DFT results

Within r²SCAN, ZrPtGe2 in Pmn21 (remark: doubtful: it includes the strain energy of another functional's geometry) is found to have an enthalpy of formation of -0.59 eV per atom.
Within GGA-PBE, orthorhombic RbAuO2 (100) in Cmcm, No. 63 (11.8 Å thick film) is found to have an ionization energy of 3.62 eV.
Within PBE+D3(BJ), trigonal In2GaSb3 (11-20) in P3m1, No. 156 (9.0 Å thick film) is found to have an electron affinity (EA) of 3.87 eV.
orthorhombic AgCoGaO3 (100) in Pmn21, No. 31 (4.0 Å thick film) was studied in GGA-PBE, where its mean nearest-neighbour distance equals 1.956 Å, its geometric slab thickness excluding atomic radii equals 3.446 Å and its shortest interatomic distance d_min equals 1.842 Å.